First-principles data

HISS predicts that interstitial O near the interface of orthorhombic Hf0.5Zr0.5O2(100) on amorphous SiO2 (1.6 Å into the orthorhombic Hf0.5Zr0.5O2 from interface 2, bonded to 2 Hf + 1 O + 1 Zr at charge +2, bonded to 1 Hf + 2 Zr at charge -2) (remark: one site in one model; the same calculation in HSE06 missed its lab check) has a Fermi energy, from the orthorhombic Hf0.5Zr0.5O2 VBM, at which charge states +1 and 0 are equally stable of 1.48 eV.

TASK predicts that an O vacancy near the interface of orthorhombic Hf0.5Zr0.5O2(100) on amorphous Al2O3 (0.7 Å into the amorphous Al2O3 from interface 1, at a site bonded to 2 Al + 1 Hf) (remark: one site in one model; the same calculation in HSE06 missed its lab check) has a Fermi energy, from the orthorhombic Hf0.5Zr0.5O2 VBM, at which charge states +1 and 0 are equally stable of 4.41 eV.